Q: What does r2SCAN meta-GGA give for a Nb-on-Co substitution (Nb_{Co}) in delafossite PtCoO2 (substitution level 1/7)?
A: The largest single-site spin moment (m_max) is 0.283 μ_B.

Task: estimate the PET-OMat-S (machine-learned potential) result for a (001) slab of Ti2Rh (space group I4/mmm) (slab thickness = 9.7 Å).
Answer: surface formation energy 2.34 J/m²